DFT results

When PCl3-adsorbed hydroxylated m-HfO2 (-111) surface, 2.3 bridging and 2.3 terminal OH groups/nm² (coverage 0.76 × 10¹⁴ cm⁻², molecular state) is calculated with r²SCAN+rVV10 (remark: at best metastable, as a reacted form is lower in r2SCAN+rVV10), the shortest bond length between an Cl atom of the adsorbate and an Hf atom of the surface is 2.88 Å and the largest-magnitude change in P-Cl bond length on adsorption (signed) is 0.063 Å.